Calculated properties

CoSBr (Pmmn), sheet, 1 layer | WC | work function 5.58 eV
HfZr2N3(100) surface (C2/m), slab thickness = 6.9 Å | DFT (PBEsol) | work function 2.51 eV
TiAl2 (Cmmm), (010) surface, 17.9 Å film | DFT-LDA | work function 4.49 eV
Pt2Si (P-62m), (10-10) surface, 5.6 Å film | DFT (PBEsol) | work function 5.23 eV; vs expt.: Pt2Si (I4/mmm): work function 5.6 eV